Calculated properties

## Ru(0001)-p(2×2)-O (θ = 1/4, hcp sites), surface Ru atom (bonded to H and 9 Ru; 1.2 Å below the adsorbate-free surface's top heavy atom) beside intact adsorbed AlH3(NMe3), coverage 0.99 per nm²
r2SCAN+rVV10 results
remark: at best metastable, as a reacted form is lower
Ru–H bond length: 1.68 angstrom
smallest bonded Ru–Ru distance: 2.58 angstrom
d_max(Ru–Ru): 2.74 angstrom